DFT results

r2SCAN+rVV10 with HSE06 band edges run on F-43m CdS(110) on Pnma ScAlO3(001), fit 2 finished: VBM of CdS relative to ScAlO3 = 1.26 eV, CBM of CdS relative to ScAlO3 = -3.17 eV
r2SCAN+rVV10 with HSE06 band edges run on film of cubic Ar(110) on tetragonal PdS(101) finished: VBM of Ar relative to PdS = -5.16 eV, CBM of Ar relative to PdS = 4.37 eV
r2SCAN+rVV10 with HSE06 band edges run on film of orthorhombic FeAs2(101) on orthorhombic PbZrO3(001) finished: VBM of FeAs2 relative to PbZrO3 = 1.82 eV, CBM of FeAs2 relative to PbZrO3 = -0.385 eV
r2SCAN+rVV10 with HSE06 band edges run on film of cubic KBr(100) on rhombohedral Ba2NF(10-14) finished: VBM of KBr relative to Ba2NF = -3.98 eV, CBM of KBr relative to Ba2NF = -0.302 eV
r2SCAN+rVV10 with HSE06 band edges run on film of cubic CaF2(110) on cubic AlAs(110) finished: VBM of CaF2 relative to AlAs = -5.66 eV, CBM of CaF2 relative to AlAs = 1.85 eV
r2SCAN+rVV10 with HSE06 band edges run on film of cubic CdS(100) on tetragonal Cu2ZnSnSe4(100) finished: VBM of CdS relative to Cu2ZnSnSe4 = -1.21 eV, CBM of CdS relative to Cu2ZnSnSe4 = 0.132 eV [measured: the interface of CdS with Cu2ZnSnSe4: conduction band offset 0.6 eV (CdS's edge is the higher, spike type, approximate, interdiffused interface, depends on CdS deposition, depth-resolved UV photoemission)]
r2SCAN+rVV10 with HSE06 band edges run on film of tetragonal SrHBr(001) on tetragonal ZrO2(001) finished: VBM of SrHBr relative to ZrO2 = 1.87 eV, CBM of SrHBr relative to ZrO2 = 0.956 eV
r2SCAN+rVV10 with HSE06 band edges run on film of tetragonal ZnF2(101) on monoclinic NiWO4(120), lattice match 2 finished: VBM of ZnF2 relative to NiWO4 = -2.53 eV, CBM of ZnF2 relative to NiWO4 = -0.265 eV
r2SCAN+rVV10 with HSE06 band edges run on film of tetragonal ZnSiAs2(110) on tetragonal Si3Ge(112) [diamond structure (110)] finished: VBM of ZnSiAs2 relative to Si3Ge = -0.329 eV, CBM of ZnSiAs2 relative to Si3Ge = 0.539 eV
r2SCAN+rVV10 with HSE06 band edges run on film of cubic NaCl(100) on cubic Cu3NbSe4(110), lattice match 3 finished: VBM of NaCl relative to Cu3NbSe4 = -3.54 eV, CBM of NaCl relative to Cu3NbSe4 = 0.999 eV
r2SCAN+rVV10 with HSE06 band edges run on film of cubic BaF2(110) on tetragonal CuAlS2(110) finished: VBM of BaF2 relative to CuAlS2 = -3.54 eV, CBM of BaF2 relative to CuAlS2 = 2.16 eV
r2SCAN+rVV10 with HSE06 band edges run on film of cubic Xe(110) on orthorhombic GeF2(011) finished: VBM of Xe relative to GeF2 = -0.669 eV, CBM of Xe relative to GeF2 = 1.16 eV